Simulation summary

compound, symmetry, theory, magnetic moment [Bohr magnetons per atom]
Eu₄Ir₈As₇, P2₁/m, DFT (r2SCAN), 0.0
Sc6C3S2, C2/m, DFT (r2SCAN), 0.1
Rb6IF12, R-3, DFT (r2SCAN), 0.1
Ba₅Al, C2/m, DFT (r2SCAN), 0.0
MgMn₂AlGe₂, P4mm, DFT (r2SCAN), 0.0
NaCuCrSe₃, P2₁/m, DFT (r2SCAN), 0.4
La₅Cu, C2/m, DFT (r2SCAN), 0.0
EuHfO3, Imma, DFT (r2SCAN), 1.4
Na₃Fe₂(PO₄)₃, C2/c, r2SCAN+U, 0.0
Mo₄Cr₂Ge₃C₃, C2/c, DFT (r2SCAN), 0.0
CsTi(SO₄)₂, P1̄, r2SCAN+U, 0.1
Sc4Pt, I4/m, DFT (r2SCAN), 0.0
CeCr₄Am₃O₁₂, Pm, r2SCAN+U, 0.9
LaFe4Al, Cmmm, DFT (r2SCAN), 0.0
Co5Pt7, Cm, DFT (r2SCAN), 1.0
HgCo(SeCN)₄, I4̄, DFT (r2SCAN), 0.2